* SnNiTe<sub>3</sub> [Pnma, no. 62]: r2SCAN+rVV10 formation energy -0.14 eV/atom
* Ni<sub>2</sub>Ba<sub>2</sub>O<sub>5</sub> [R32, no. 155]: r2SCAN+U V/N 18.6 Å³ per atom